First-principles data

elementary step AlH2* + NiCl2* → AlH2Cl* + NiCl* on Al-terminated NiAl(100) by rev-vdW-DF2 -> transition-state Ni–Cl bond length for the bond being broken 2.40 Å, forming Al-Cl bond distance at the TS 2.54 Å, absolute value of the transition-state imaginary frequency, frozen slab 44 cm⁻¹, net Bader charge of the adsorbate at the transition state -3.01 e, E_ZPE(TS) − E_ZPE(IS) 0.01 eV